RuGe3O8 (Immm) was studied in MS2 (remark: doubtful: it includes the strain energy of another functional's geometry), where its formation energy from the elements equals -1.64 eV atom⁻¹. Within LDA, Ni3Pt5Si4 (I-42m) (I-42m-ordered, unlike-pair fraction 75%) (remark: doubtful: it includes the strain energy of another functional's geometry) is found to have a formation energy from the elements of -0.65 eV atom⁻¹. RbScGaF7 (Immm) was studied in r²SCAN, where its formation energy from the elements equals -3.48 eV atom⁻¹. Co5Al (P4/mmm) was studied in HSE06 (remark: doubtful: it includes the strain energy of another functional's geometry), where its formation energy from the elements equals -0.18 eV atom⁻¹.